Within r2SCAN+rVV10 with HSE06 band edges, I4/mmm Ba3In2O6(001) on P42/nmc ZrO2(001) is found to have a valence band step from ZrO₂ to Ba₃In₂O₆ of 1.63 eV and a conduction band step from ZrO₂ to Ba₃In₂O₆ of -1.95 eV.
Within r2SCAN, AlOZr₃ (space group Pm3̄m) is found to have an average volume per atom of 17.5 Å3/atom.
Within r2SCAN+rVV10 with HSE06 band edges, Ta(110)/BaO-terminated BaZrO₃(001) is found to have an electron barrier height of 0.491 eV.
Au(100) (Fm3̄m) on Pt₂Ge₃(100) (Pnma) was studied in r2SCAN+rVV10, where its shortest distance across the interface equals 2.52 Å and its ΔΦ (Au relative to Pt₂Ge₃) equals 0.405 eV.
Au on amorphous ZrO2 was studied in r2SCAN with HSE06 band edges (remark: a learned potential made the glass; doubtful), where its hole barrier height equals 3.01 eV.
Within r2SCAN+rVV10, LiNbO₃(112̄0) (R3c) on ZnSnF₆(112̄0) (R3̄) is found to have a work of separation per unit area of 0.981 J m⁻², a shortest distance across the interface of 1.90 Å and an interface dipole of -1.34 eV.
the TaIr₃(110) (Pm3̄m)/BeTe(110) (F4̄3m) contact was studied in r2SCAN+rVV10 with HSE06 band edges (remark: this method failed a lab check: a barrier's change between two metals on one substrate), where its electron barrier height equals 0.827 eV and its hole barrier height equals 1.56 eV.
Within r2SCAN+rVV10, ZnO(112̄0) (P6₃mc) on ZnS(100) (F4̄3m) is found to have a work of separation per unit area of 1.41 J m⁻², a shortest distance across the interface of 1.92 Å and an interface dipole of 0.408 eV.
Within r2SCAN+rVV10, ZrRh₃(100) (Pm3̄m) on MgO(100) (Fm3̄m) (remark: this method failed a lab check: work of separation) is found to have a work of separation per unit area of 1.09 J m⁻².
Within r2SCAN+rVV10, PdHg(101) (P4/mmm) on P₂O₅(100) (Pnma) (remark: this method failed a lab check: work of separation) is found to have a work of separation per unit area of 0.237 J m⁻².
Within r2SCAN+rVV10, Sc₅Si₃(0001) (P6₃/mcm) on Ti₂AlC(0001) (P6₃/mmc) is found to have a work of separation per unit area of 3.56 J m⁻², a shortest distance across the interface of 2.63 Å and a ΔΦ (Sc₅Si₃ relative to Ti₂AlC) of -0.579 eV.
Within r2SCAN+rVV10, LaPt₂(111) (Fd3̄m) on CaF₂(111) (Fm3̄m), fit 3 is found to have a shortest distance across the interface of 2.51 Å and an interface dipole of 0.922 eV.
Within r2SCAN+rVV10, Pbcn W2C(101) on F-43m HfPdSn(110) is found to have a shortest distance across the interface of 2.23 Å and an interface dipole of 0.113 eV.
Ag₂F(101̄0) (P3̄m1) on CuAlO₂(011̄2) (R3̄m) was studied in r2SCAN+rVV10 (remark: this method failed a lab check: work of separation), where its work of separation per unit area equals 1.37 J m⁻².
Ti(0001) (P6₃/mmc) on InSe(0001) (R3m) was studied in r2SCAN+rVV10, where its shortest distance across the interface equals 2.45 Å and its interface dipole equals -0.725 eV.
Within HSE06 + spin-orbit coupling, Zn0.0625Cd0.9375Se/Cd0.375Mg0.625Se0.875Te0.125 on Zn0.125Cd0.875Se(001) is found to have a conduction band step from Zn₀.₀₆₂₅Cd₀.₉₃₇₅Se to Cd₀.₃₇₅Mg₀.₆₂₅Se₀.₈₇₅Te₀.₁₂₅ of 0.722 eV, a valence band step from Cd₀.₃₇₅Mg₀.₆₂₅Se₀.₈₇₅Te₀.₁₂₅ to Zn₀.₀₆₂₅Cd₀.₉₃₇₅Se of 0.122 eV, a computed bandgap of Zn₀.₀₆₂₅Cd₀.₉₃₇₅Se of 1.41 eV and a computed bandgap of Cd₀.₃₇₅Mg₀.₆₂₅Se₀.₈₇₅Te₀.₁₂₅ of 2.25 eV.